Simulation summary

Ag2HgI4 (space group I-4) by r2SCAN+rVV10 => formation energy -0.29 eV per atom
Sr2TmNbO6 (space group Imm2) by hybrid DFT (HSE06) => formation energy -3.19 eV per atom
Cs3Au3As2 (space group R-3m) by DFT (r2SCAN) => density 7.00 g/cm³, energy above competing phases -57 meV/atom, cohesive energy 2.86 eV/atom
Lu6FeSn2 (space group P-62m) by DFT (r2SCAN) => density 9.74 g/cm³, cohesive energy 4.55 eV/atom